With HSE, we obtain for the (100) surface of Sc$_2$Ru$_3$In (Cmmm, No. 65) (6.6 Å thick film) (remark: doubtful: it includes the strain energy of another functional's geometry) a surface energy of 2.02 J/m^2.

With PBEsol+DMFT, we obtain for a substitutional lead impurity at the titanium site in TiNb$_3$S$_6$ (P6$_3$22, No. 182) (substitution level 1/4) a maximum long-time d-shell magnetic moment in the paramagnetic phase of 0.940 Bohr magnetons and a max. d-shell μ$_{inst}$ of 1.664 Bohr magnetons.

With TM, we obtain for a neutral indium-site vacancy in Hf$_5$In$_3$ (P6$_3$/mcm, No. 193) (32 atoms per supercell) an electronic density of states near the Fermi level (within about 0.4 eV) of 0.926 states/eV per atom.

Calculations on CsK$_2$Au$_3$C$_6$ (C2/m, No. 12) with GGA-PBEsol (remark: doubtful: it relaxed to a cell whose proportions differ from the given one's by over 8%) yield an effective mass of electrons of 0.38 m0.

With DFT-LDA, we obtain for a sheet of InSiTe$_3$ (P$\bar{3}$1m, No. 162) (number of layers: 3) an electron affinity (EA) of 4.85 eV.

Calculations on In$_2$AlTe$_4$ (I$\bar{4}$2m, No. 121) with HISS+SOC yield an electronic density of states near the Fermi level (within about 0.4 eV) of 0.257 states/eV per atom.

With GGA-PBEsol, we obtain for CsPbTlCl$_6$ (P312, No. 149) a c$_{33}$ of 10.75 GPa, a c$_{44}$ of 5.61 GPa, a ν$_{VRH}$ of 0.369, a longitudinal sound speed in the polycrystalline material of 2.120 km/s, a S-wave velocity of the polycrystalline material of 0.966 km/s and a Debye temperature from elastic wave velocities of 97.65 K.

With r²SCAN, we obtain for Ba$_2$FeTaO$_6$ (P4/mmm, No. 123) (remark: not the ground state) an electronic density of states near the Fermi level (within about 0.4 eV) of 0.136 states/eV per atom, a spin polarization near E$_F$ of -64.33 % and a maximum local spin moment of 3.928 Bohr magnetons.